First-principles data

arsenic triselenide [#12], hydrogen-on-selenium substitution (HSe), Wyckoff position 4i, 3-fold coordinated by As, average bond length 2.64 Å by DD-RSH-CAM (remark: this method missed its lab check) → trap level Et − Ev (1+/1−) 0.57 eV, trap depth Ec − Et (1+/1−) 0.37 eV
Ti_W–H_ad complex in free-standing monolayer 2H-WSe2 by HSE06 hybrid DFT (remark: the same atoms are lower as another defect; such values missed their lab check) → trap level Et − Ev (0/1−) 0.69 eV, trap depth Ec − Et (0/1−) 1.39 eV, defect level ε(0/-1) with respect to the vacuum level -4.79 eV
4H-silicon carbide [#186], complex of fluorine at an interstitial site and an arsenic-on-silicon substitution (F_i–As_Si), minimum-energy configuration at every charge state by HSE06 hybrid DFT (remark: the pair may not be bound; not checked against measurements) → trap level Et − Ev (2+/0) 0.51 eV, shift per unit pressure of the (+2/0) defect level measured from the valence band edge, ET − EV -5 meV/GPa, linear pressure coefficient of E_CBM − ε(+2/0) 7 meV/GPa
zircon (ZrSiO4), complex of hydrogen at an interstitial site and an oxygen vacancy defect (H_i–v_O), minimum-energy configuration at every charge state by DD-r2SCAN (remark: not checked against measurements) → trap level Et − Ev (1−/2−) 6.35 eV, shift per unit pressure of the (-1/-2) defect level measured from the valence band edge, ET − EV 23 meV/GPa, linear pressure coefficient of E_CBM − ε(-1/-2) 4 meV/GPa
monolayer 1T-SnS2 (free-standing) containing OH_S by rev-vdW-DF2 (remark: a shallow level, mostly set by the cell's size; depends on the cell's size; such values missed their lab check) → trap level Et − Ev (1+/0) 1.10 eV, trap depth Ec − Et (1+/0) 0.38 eV, defect level ε(+1/0) with respect to the vacuum level -5.84 eV
Ti-for-Hf substitution in a freestanding 1T-phase HfS2 monolayer by rev-vdW-DF2 (remark: such values missed their lab check) → trap level Et − Ev (2+/0) -0.65 eV, trap depth Ec − Et (2+/0) 1.88 eV, defect level ε(+2/0) with respect to the vacuum level -7.17 eV, trap level Et − Ev (0/1−) 1.28 eV, trap depth Ec − Et (0/1−) -0.06 eV, defect level ε(0/-1) with respect to the vacuum level -5.24 eV
wurtzite gallium nitride, tungsten at an interstitial site (W_i) by HSE06 hybrid DFT (remark: a lower state may be missing; spin-orbit coupling matters here, and is left out; less sure for a partly filled d or f shell; an unsure finite-size correction; the host's gap may be too narrow; this method missed its lab check) → trap level Et − Ev (5+/4+) 0.30 eV, trap depth Ec − Et (5+/4+) 2.91 eV
α-silicon nitride [#159], platinum at an interstitial site (Pt_i) by G0W0 from r2SCAN + r2SCAN relaxation energies (remark: a lower state may be missing; spin-orbit coupling matters here, and is left out; less sure for a partly filled d or f shell; the host's gap may be too narrow; not converged with the cell's size; not checked against measurements) → trap level Et − Ev (1+/0) 2.47 eV
monoclinic HfO2 [P21/c], interstitial Co, net spin 2 μB at charge +1 and 1 μB at charge 0, in a metastable form at charge 0 by HSE06 hybrid DFT → trap level Et − Ev (1+/0) 4.75 eV, trap depth Ec − Et (1+/0) 0.97 eV
W on Zr's site in free-standing monolayer 1T-ZrSe2 by HSE06 hybrid DFT (remark: such values missed their lab check) → trap level Et − Ev (0/1−) 0.67 eV, trap depth Ec − Et (0/1−) 0.53 eV, defect level ε(0/-1) with respect to the vacuum level -5.50 eV
h-boron nitride [#194], gold at an interstitial site (Au_i) by r2SCAN+rVV10 with HSE06 band edges (remark: a lower state may be missing; spin-orbit coupling matters here, and is left out; less sure for a partly filled d or f shell; the host's gap may be too narrow) → trap level Et − Ev (1+/0) 3.17 eV, trap depth Ec − Et (1+/0) 2.35 eV, trap level Et − Ev (0/1−) 3.48 eV, trap depth Ec − Et (0/1−) 2.03 eV
sinoite (disilicon dinitride oxide), oxygen vacancy defect (VO), net magnetization 0 μB (q = 0), 1 μB (q = -1) by HISS (remark: this method missed its lab check) → trap level Et − Ev (0/1−) 6.40 eV, trap depth Ec − Et (0/1−) 1.03 eV
HfSiO4 [I41/amd], B on Si's site next to interstitial H, in its lowest form at each charge by r2SCAN meta-GGA (remark: the pair may not be bound; not checked against measurements) → trap level Et − Ev (0/2−) 4.85 eV, shift per unit pressure of the (0/-2) defect level measured from the valence band edge, ET − EV 18 meV/GPa, linear pressure coefficient of E_CBM − ε(0/-2) 7 meV/GPa
monoclinic zirconia [#14], complex of a native oxygen interstitial and a silicon-on-zirconium substitution (O_i–Si_Zr), minimum-energy configuration at every charge state by r2SCAN meta-GGA (remark: not checked against measurements) → trap level Et − Ev (0/2−) 1.53 eV, shift per unit pressure of the (0/-2) defect level measured from the valence band edge, ET − EV -6 meV/GPa, linear pressure coefficient of E_CBM − ε(0/-2) 7 meV/GPa
Al7GaN8 [#8], boron-on-nitrogen substitution (BN), ordered alloy, 4b site with 3 Al and 1 Ga nearest neighbors at an average distance of 1.90 Å by HSE06 hybrid DFT (remark: the host's gap may be too narrow) → trap level Et − Ev (1+/0) 1.74 eV, trap depth Ec − Et (1+/0) 3.49 eV, trap level Et − Ev (0/1−) 2.71 eV, trap depth Ec − Et (0/1−) 2.52 eV, trap level Et − Ev (1−/2−) 3.58 eV, trap depth Ec − Et (1−/2−) 1.65 eV
1T-PtSe2 (monolayer, free-standing), defect: In adatom by r2SCAN+rVV10 (remark: such values missed their lab check) → trap level Et − Ev (1+/0) 1.07 eV, trap depth Ec − Et (1+/0) 0.50 eV, defect level ε(+1/0) with respect to the vacuum level -4.88 eV, trap level Et − Ev (0/1−) 1.83 eV, trap depth Ec − Et (0/1−) -0.26 eV, defect level ε(0/-1) with respect to the vacuum level -4.12 eV